Calculated properties

compound & space group & case & functional & result \\
\hline
triclinic Zr3Ti5Re & #1 & (1-21) slab & DFT-r2SCAN & γ_surf 1.95 J m⁻² \\
orthorhombic LaGdCuO4 & #57 & - & r2SCAN+U, with HSE06's ε∞ & highest Γ-point phonon frequency including LO–TO splitting 677 cm-1; largest principal refractive index 2.22 \\